Computed values

Task: estimate the RPBE result for copper diffusion along the Σ5 (310)[001] symmetric tilt grain boundary in fcc rhodium (remark: the same calculation in r2SCAN missed its lab check).
Answer: segregation energy from its most stable site in bulk Rh (negative if bound) -0.15 eV